DFT results

At the HSEsol level, Pt5PbGe in P4/mmm shows a bulk modulus of 219 GPa.

According to PET-OMat-S (machine-learned potential), HgSn2Se3 in I4/mmm has a bulk modulus of 45 GPa.

At the PET-OMAD-S (machine-learned potential) level, CdGePAs in P1 shows a bulk modulus of 65 GPa.

According to DFT-PBEsol, CsNa2NbSe4 in I-42m has a bulk modulus of 19 GPa.

According to PET-OMat-S (machine-learned potential), Mn2Au5Si in Pbam has a bulk modulus of 111 GPa.

According to DFT-PBEsol, VSi in P2_13 has a bulk modulus of 192 GPa.

According to MACE-MPA-0 (machine-learned potential), La2CdZnBi2O2 in P-4m2 has a bulk modulus of 45 GPa.

At the DFT-PBEsol level, LiHg2TlTe4 in I-42m shows a bulk modulus of 31 GPa.

According to SevenNet-l3i5+D3(BJ) (machine-learned potential), Hf2TeOH2Br2 in Pm has a bulk modulus of 47 GPa.

At the MEAM (force field) level, MoPd8 in I4/mmm shows a bulk modulus of 210 GPa.

Experiment gives CoSi2 (Fm-3m) a bulk modulus of 158 GPa (298 K, 660 Å film on Si(100), from fitted C11 and C12, Brillouin scattering). At the PET-OMat-S (machine-learned potential) level, CoSi2 in C2/m (on the lattice of CoGe2) shows a bulk modulus of 72 GPa.

According to MACE-MPA-0 (machine-learned potential), Sr2MgAl3 in Cm has a bulk modulus of 38 GPa.